Calculations on Fe2BC in P-6m2 with SevenNet-l3i5 (machine-learned potential) yield a formation energy of 0.1 eV/atom.
With DFT-PBEsol, we obtain for Fe3 Rh1 Ta4 in P4/mmm (shear strain of +0.75% between the [100] and [001] directions) a mean distance to the nearest neighbour of 2.632 Å, a shortest distance from Fe to its first shell of neighbours of 2.616 Å and a longest distance from Fe to its first shell of neighbours of 2.693 Å.
Calculations on Ga1 In1 Li2 Y4 in R3̄m (using the Y₄Ag₂InGa cell parameters) with MS0 yield a density of states within about 0.2 eV of the Fermi level of 0.699 states/eV per atom.
Calculations on Hg1 Pb2 Sr4 in R3̄m with AM05 (remark: doubtful: the gap is so narrow that the bands may be crossed or inverted) yield a calculated smallest direct gap of 0.247 eV.